Calculated properties

Calculations on a loss peak (mostly the antisymmetric C-H stretch of CH3 bonded to C) in the infrared difference spectrum (after less before, reacting groups only, field normal to the surface, 20 cm-1 line width) of the step O-SiH2(NHtBu)* + H2O → O-SiH2(OH)* + tBuNH2 (earlier: SiH2(NHtBu)2 binds at O-H and loses NHtBu as tBuNH2) on amorphous InGaZnO4 with 6.9 OH per nm² (1.2 nm² cell) with r²SCAN+rVV10 (remark: not checked against measurements; one small patch, and a learned potential made the glass; the product may have lower forms) yield an infrared intensity lost (per cell, as that of one line of the same height) of 27 km/mol. Calculations on a loss peak (mostly the O-H stretch of hydrogen-bonded OH bonded to three Al) in the infrared difference spectrum (after less before, reacting groups only, field normal to the surface, 20 cm-1 line width) of the step O-H* + HfCl4 → O-HfCl3* + HCl on surface-hydroxylated α-Al2O3(1-102) with both non-bridging (4.1 nm⁻²) and bridging (4.1 nm⁻²) OH (cell covering 1.2 square nanometres) with r²SCAN+rVV10 (remark: not checked against measurements; the product may have lower forms) yield an infrared intensity lost (per cell, as that of one line of the same height) of 570 km/mol.